Calculated properties

Formula, Space group, Method, Remark, Result
TiSrSb, I4/mmm, hybrid DFT (HSE06), -, single-crystal elastic constant C44 32.43 GPa; Hill-averaged Poisson ratio 0.225; polycrystalline longitudinal sound velocity 3.953 km/s; aggregate shear-wave velocity V_S 2.354 km/s; Θ_D (elastic) 256.7 K
GaNiGe, P4/nmm, MACE-MPA-0 (machine-learned potential), -, single-crystal elastic constant C44 40.53 GPa; Hill-averaged Poisson ratio 0.320; polycrystalline longitudinal sound velocity 4.457 km/s; aggregate shear-wave velocity V_S 2.295 km/s; Θ_D (elastic) 310.8 K
In₆P₃As₂Sb, P4̄m2, PET-MAD-S 1.6 (machine-learned potential), -, single-crystal elastic constant C44 35.14 GPa; Hill-averaged Poisson ratio 0.305; Vickers hardness H_V from an empirical formula 3.906 GPa; polycrystalline longitudinal sound velocity 4.210 km/s; aggregate shear-wave velocity V_S 2.230 km/s; Θ_D (elastic) 244.3 K
PbGaNaO₄, I4̄, DFT (LDA), doubtful: it relaxed to a cell whose proportions differ from the given one's by over 8%, single-crystal elastic constant C44 10.72 GPa; Hill-averaged Poisson ratio 0.388; polycrystalline longitudinal sound velocity 2.949 km/s; aggregate shear-wave velocity V_S 1.263 km/s; Θ_D (elastic) 170.3 K
ordered InP₀.₇₅As₀.₂₅, P3m1, PET-MAD-S 1.6 (machine-learned potential), -, single-crystal elastic constant C44 23.89 GPa; Hill-averaged Poisson ratio 0.301; Vickers hardness H_V from an empirical formula 4.339 GPa; polycrystalline longitudinal sound velocity 4.524 km/s; aggregate shear-wave velocity V_S 2.413 km/s; Θ_D (elastic) 269.6 K
LaSH, P6̄m2, PET-OMat-S (machine-learned potential), -, single-crystal elastic constant C44 39.53 GPa; Hill-averaged Poisson ratio 0.238; polycrystalline longitudinal sound velocity 5.343 km/s; aggregate shear-wave velocity V_S 3.131 km/s; Θ_D (elastic) 391.5 K
AlZnNb₄C₂, P6̄m2, SevenNet-0 (machine-learned potential), -, single-crystal elastic constant C44 52.69 GPa; Hill-averaged Poisson ratio 0.348; polycrystalline longitudinal sound velocity 5.548 km/s; aggregate shear-wave velocity V_S 2.676 km/s; Θ_D (elastic) 364.5 K
InSnRbCl₆, P312, DFT (PBEsol), -, single-crystal elastic constant C44 5.81 GPa; Hill-averaged Poisson ratio 0.373; polycrystalline longitudinal sound velocity 2.481 km/s; aggregate shear-wave velocity V_S 1.116 km/s; Θ_D (elastic) 116.5 K
ordered Ga₀.₅Al₀.₅P₀.₇₅Sb₀.₂₅, R3m, PET-OMat-S (machine-learned potential), -, single-crystal elastic constant C44 35.05 GPa; Hill-averaged Poisson ratio 0.259; Vickers hardness H_V from an empirical formula 5.667 GPa; polycrystalline longitudinal sound velocity 5.597 km/s; aggregate shear-wave velocity V_S 3.191 km/s; Θ_D (elastic) 371.4 K
AuHgBa₂As₂, P6̄m2, SevenNet-0 (machine-learned potential), -, single-crystal elastic constant C44 10.51 GPa; Hill-averaged Poisson ratio 0.369; polycrystalline longitudinal sound velocity 2.763 km/s; aggregate shear-wave velocity V_S 1.257 km/s; Θ_D (elastic) 135.9 K
SrTaNO2, P4mm, SevenNet-0+D3(BJ) (machine-learned potential), -, single-crystal elastic constant C44 86.95 GPa; Hill-averaged Poisson ratio 0.261; polycrystalline longitudinal sound velocity 6.117 km/s; aggregate shear-wave velocity V_S 3.480 km/s; Θ_D (elastic) 485.3 K
ordered AlP₀.₁₂₅As₀.₈₇₅, R3m, PET-OMat-S (machine-learned potential), -, single-crystal elastic constant C44 35.98 GPa; Hill-averaged Poisson ratio 0.254; Vickers hardness H_V from an empirical formula 6.128 GPa; polycrystalline longitudinal sound velocity 5.970 km/s; aggregate shear-wave velocity V_S 3.430 km/s; Θ_D (elastic) 397.6 K
InAuTi₄C₂, P6̄m2, SevenNet-0 (machine-learned potential), -, single-crystal elastic constant C44 52.18 GPa; Hill-averaged Poisson ratio 0.307; polycrystalline longitudinal sound velocity 5.174 km/s; aggregate shear-wave velocity V_S 2.728 km/s; Θ_D (elastic) 369.5 K
CoV₅, P4/mmm, PET-OMat-S (machine-learned potential), -, single-crystal elastic constant C44 32.22 GPa; Hill-averaged Poisson ratio 0.394; polycrystalline longitudinal sound velocity 5.923 km/s; aggregate shear-wave velocity V_S 2.482 km/s; Θ_D (elastic) 356.6 K
ordered In₀.₁₂₅Ga₀.₁₂₅Al₀.₇₅N, P3m1, PET-MAD-S 1.6 (machine-learned potential), -, single-crystal elastic constant C44 93.50 GPa; Hill-averaged Poisson ratio 0.255; Vickers hardness H_V from an empirical formula 16.19 GPa; polycrystalline longitudinal sound velocity 8.744 km/s; aggregate shear-wave velocity V_S 5.013 km/s; Θ_D (elastic) 742.1 K
AlCdAsS, R3m, MACE-MPA-0+D3(BJ) (machine-learned potential), -, single-crystal elastic constant C44 17.11 GPa; Hill-averaged Poisson ratio 0.365; polycrystalline longitudinal sound velocity 4.626 km/s; aggregate shear-wave velocity V_S 2.130 km/s; Θ_D (elastic) 248.3 K
ZnHf₅, P6̄2m, PET-OMAD-S (machine-learned potential), -, single-crystal elastic constant C44 40.07 GPa; Hill-averaged Poisson ratio 0.307; polycrystalline longitudinal sound velocity 3.462 km/s; aggregate shear-wave velocity V_S 1.828 km/s; Θ_D (elastic) 222.8 K
BaSrAg2P2, P-3m1, DFT (PBEsol), -, single-crystal elastic constant C44 34.81 GPa; Hill-averaged Poisson ratio 0.244; polycrystalline longitudinal sound velocity 4.383 km/s; aggregate shear-wave velocity V_S 2.550 km/s; Θ_D (elastic) 292.5 K
InPdCa₂, P4/mmm, PET-OMat-S (machine-learned potential), doubtful: it relaxed to a cell whose proportions differ from the given one's by over 8%, single-crystal elastic constant C44 20.62 GPa; Hill-averaged Poisson ratio 0.291; polycrystalline longitudinal sound velocity 3.752 km/s; aggregate shear-wave velocity V_S 2.037 km/s; Θ_D (elastic) 230.4 K
AuAg₂Y₂Sr, I4mm, MACE-MPA-0 (machine-learned potential), -, single-crystal elastic constant C44 24.01 GPa; max. Γ phonon freq. (computed cell) 130.2 cm⁻¹; Hill-averaged Poisson ratio 0.285; polycrystalline longitudinal sound velocity 3.343 km/s; aggregate shear-wave velocity V_S 1.833 km/s; Θ_D (elastic) 206.0 K
GaRuGe, F4̄3m, DFT (PBEsol), -, single-crystal elastic constant C44 25.90 GPa; Hill-averaged Poisson ratio 0.430; polycrystalline longitudinal sound velocity 4.551 km/s; aggregate shear-wave velocity V_S 1.592 km/s; Θ_D (elastic) 211.3 K
Hg₂CuBSe₄, I4̄, MACE-MPA-0 (machine-learned potential), -, single-crystal elastic constant C44 27.09 GPa; Hill-averaged Poisson ratio 0.354; polycrystalline longitudinal sound velocity 3.398 km/s; aggregate shear-wave velocity V_S 1.615 km/s; Θ_D (elastic) 189.1 K
Al₆N₃PAs₂, P31m, PET-OMAD-S (machine-learned potential), -, single-crystal elastic constant C44 36.72 GPa; Hill-averaged Poisson ratio 0.347; Vickers hardness H_V from an empirical formula 5.501 GPa; polycrystalline longitudinal sound velocity 6.747 km/s; aggregate shear-wave velocity V_S 3.268 km/s; Θ_D (elastic) 437.5 K
Co₃RuZr₂, R3̄m, MACE-MPA-0 (machine-learned potential), -, single-crystal elastic constant C44 49.01 GPa; Hill-averaged Poisson ratio 0.369; polycrystalline longitudinal sound velocity 5.219 km/s; aggregate shear-wave velocity V_S 2.377 km/s; Θ_D (elastic) 326.4 K